First-principles data

compound & symmetry & system & method & result \\
\hline
Ga₂V₁₂SiGe & Fm3̄ & - & PBEsol & DOS within ~0.4 eV of EF 1.338 states/eV per atom \\
Pd₇V₃ & C2/m & spins ferromagnetic & PBEsol & magnetic moment 0.3 μB per atom \\